Computed values

MACE-MPA-0+D3(BJ) (machine-learned potential) predicts that a sheet of Hf4TiSnS12 (hafnium titanium tin sulfide) (space group P-1) (1 layer) has a formation energy from the elements of -1.34 eV/atom.
PBE+D3(BJ) gives a sheet of HfSSe (space group Cm) (1 layer) a cleavage energy E_cl of 0.40 J/m².
PBEsol predicts that a (110) film of Fe (about 11 Å thick) (remark: doubtful) has a cell parameter a of 2.406 Å, a unit-cell parameter b of 3.403 Å, an average nearest-neighbor distance ⟨d_NN⟩ of 2.329 Å and a vertical distance between the top and bottom atoms of 9.365 Å.
HSE06@PBE gives the (0001) surface of beta-Ge3N4 (space group P63/m) (6.2 Å film) a VBM depth below vacuum of 7.07 eV.
PBE predicts that a sheet of SnSTe has a D(E) averaged from about 0.4 eV below to about 0.4 eV above E_F of 0.405 states/eV per atom.
PET-MAD-S 1.6 (machine-learned potential) gives In4GaSb5 (space group Cm) an average volume per atom of 33.7 Å³/atom.
PBE+D3(BJ) gives rhombohedral Bi2Se3 (space group R-3m) a cell parameter a of 4.142 Å and a cell length c of 28.38 Å. In the lab, Bi2Se3 (R-3m) shows a = 4.14, c = 28.6 Å (Sb2Te3 type).
r2SCAN predicts that a neutral V_{N} center (site 6 of 6) in InAl5N6 (indium aluminum nitride) (space group Cm) (36-atom cell) has a total magnetization of the cell of 1 μB and a largest local magnetic moment (spin contribution) of 0.086 μB.